First-principles data

NaCl-type LuBi
functional: r2SCAN+rVV10
pressure coefficient dω/dp of the highest optical phonon: 4.0 cm-1/GPa
mode Grüneisen parameter γ of the highest optical phonon: 2.10
min. Grüneisen γ (modes ≥ 50 cm-1): 2.1
bulk modulus B: 63 GPa

TiVO3 (R-3)
functional: r2SCAN+U
pressure coefficient dω/dp of the highest optical phonon: 1.8 cm-1/GPa
mode Grüneisen parameter γ of the highest optical phonon: 0.54
min. Grüneisen γ (modes ≥ 50 cm-1): 0.47
bulk modulus B: 189 GPa